Simulation summary

LDA run on germanium ditelluride (I-42d), (110) surface, t_film = 8.3 Å finished: electron affinity (EA) = 4.36 eV
r2SCAN run on HgZnO2 (I-42d), (110) surface, t_film = 5.3 Å finished: electron affinity (EA) = 4.52 eV
EV93 run on HfSnPtS6 (P312), nanosheet, number of layers: 1 finished: electron affinity (EA) = 4.35 eV
r2SCAN run on Pb2CdSe2Te (Immm), (010) surface, 6.1 Å film finished: electron affinity (EA) = 3.68 eV
PBEsol run on Rb3HCl2, slab cut parallel to the (11-20) plane, parent-cubic {110} orientation, thickness of about 9 Å, with replacement of the outermost rubidium by thallium finished: electron affinity (EA) = 1.34 eV
r2SCAN+SOC run on HgInPSe (R3m), (11-20) surface, t_film = 12.6 Å finished: electron affinity (EA) = 4.54 eV
LDA run on Sn2PtS4Se2, neutral selenium-site vacancy (next to 1 Pt and 2 Sn) in a sheet, simulation box of 27 atoms (remark: doubtful) finished: electron affinity (EA) = 5.13 eV
HISS run on PbSn4S5 (I4), (100) surface, t_film = 9.1 Å finished: electron affinity (EA) = 3.29 eV
rVV10 run on Mg5Se4Te (I-4m2), (100) surface, t_film = 4.3 Å finished: electron affinity (EA) = 3.53 eV
rVV10 run on Cr2Se2ClI (Pmm2), sheet, 1 layer (remark: doubtful) finished: electron affinity (EA) = 5.93 eV
HSE12s+SOC run on Ge2Sb4STe7 (Pm), nanosheet, number of layers: 1 (remark: doubtful) finished: electron affinity (EA) = 5.30 eV
LDA run on silver tetrathioarsenate (I-42m), (100) surface, t_film = 5.6 Å finished: electron affinity (EA) = 4.28 eV
LDA run on La2SbTe3 (P4/nmm), (100) surface, t_film = 8.8 Å finished: electron affinity (EA) = 4.65 eV
r2SCAN run on K2MgGeSe4, slab cut parallel to the (100) plane, around 12 Å in thickness, indices relative to the ordered structure's axes finished: electron affinity (EA) = 3.61 eV
HISS run on Zr2N2O (I4/mmm), (101) surface, t_film = 11.3 Å finished: electron affinity (EA) = 2.18 eV
rVV10 run on Sc2BiSbTe6 (Pm), nanosheet, thickness of 2 layers (remark: doubtful) finished: electron affinity (EA) = 3.68 eV